{"compound": "β-Si3N4(0001) covered with NH2 (6.0 nm⁻²) and NH (6.0 nm⁻²)", "system": "band of the symmetric C-H stretch of CH3 bonded to C (2 modes per cell) at the reacting site before the step N-Hf(NH2)(NEtMe)2* + NH3 → N-Hf(NH2)2(NEtMe)* + HNEtMe (earlier: Hf(NEtMe)4 binds at N-H and loses NEtMe as HNEtMe, then NH3 replaces the grafted group's NEtMe with NH2, releasing HNEtMe), simulation cell of 1.5 nm²", "method": "r2SCAN+rVV10", "remark": "such values missed their lab check in r2SCAN+rVV10", "harmonic wavenumber (intensity-weighted mean) [cm-1]": 3002, "anharmonic wavenumber (Morse estimate) [cm-1]": 2873, "harmonic wavenumber with D in place of H [cm-1]": 2157}
{"compound": "non-crystalline Ga2O3", "system": "Ga atom (neighbours O at 1.83 and 1.91 Å; H at 1.56 Å; nearest metal Ga at 2.70 Å; 1.12 Å from the defect) at an O vacancy with one H 2.1 Å away (charge 0; as H on metal; the missing O was bonded to 3 Ga; the metals nearest to the vacant site are Ga at 1.1 Å, Ga at 1.8 Å, Ga at 3.0 Å, Ga at 3.5 Å and Ga at 3.7 Å)", "method": "LAK on r2SCAN geometries", "remark": "not checked against measurements; a learned potential made the glass; the isotropic part lacks core polarization; this form is never the stable one in HSE06", "isotropic ⁶⁹Ga hyperfine coupling [MHz]": 33.0, "principal ⁶⁹Ga hyperfine value (smallest in size) [MHz]": -43.0, "principal ⁶⁹Ga hyperfine value (middle in size) [MHz]": -47.0, "principal ⁶⁹Ga hyperfine value (largest in size) [MHz]": 190}
{"compound": "one Pt_Ti substitutional defect at 0.2 Å depth under the TiN(100) surface", "method": "rev-vdW-DF2", "remark": "this method missed its lab check on pure metals", "substitution energy (Pt taken from solid Pt, Ti returned to solid Ti) [eV]": 5.46, "segregation energy (from the like site 4.2 Å deep, negative if this site is favored) [eV]": -2.09}
{"compound": "interstitial Ir atom in hydrogenated amorphous carbon (a-C:H) containing 36 at.% H", "system": "charge q = +1, E_F − E_VBM = E_g/2, mean of the per-cell minimum-energy sites", "method": "r2SCAN+rVV10 on r2SCAN geometries", "remark": "not checked against measurements; the glass is a bond-switching model; charge or spin leaves the guest in some cells", "solution energy (against bulk Ir) [eV]": 3.19, "solution energy (against a free Ir atom) [eV]": -4.39}